Calculations on Ta4N5 [I4/m] with r²SCAN+rVV10 yield an enthalpy of formation of -1.34 eV/atom. Calculations on Au₂Pd₂H [I4/mmm, #139] with DFT-r2SCAN yield an enthalpy of formation of -0.05 eV/atom. With r²SCAN+rVV10, we obtain for LiAs2O6 [C2/m] an enthalpy of formation of -1.35 eV/atom. Calculations on Y2Mg2Ru [I4/mmm] with r²SCAN+rVV10 yield an enthalpy of formation of -0.23 eV/atom. With r²SCAN+rVV10, we obtain for ThSrAsP [F4̄3m, #216] an enthalpy of formation of -1.62 eV/atom. With DFT-r2SCAN, we obtain for GaAlO3 [Cc] an enthalpy of formation of -2.59 eV/atom. Calculations on Sn₂Mg₇Sb₂ [Fd3̄m, #227] with r²SCAN+rVV10 yield an enthalpy of formation of -0.32 eV/atom. With DFT-r2SCAN, we obtain for IrLa₂O₆ [P2₁/c, #14] an enthalpy of formation of -2.48 eV/atom.